Computed values

crystal  space group  system  functional  remark  result
SrO2 (strontium oxide)  C2/c  (110) slab, O termination above Sr, from the bulk band edges  r2SCAN meta-GGA  -  electron affinity (EA) 1.68 eV
β-WB  -  dilute C substitutional on B  r2SCAN meta-GGA  with a chemical potential of -0.66 eV for the replaced atom  solution energy relative to the elemental solute 2.38 eV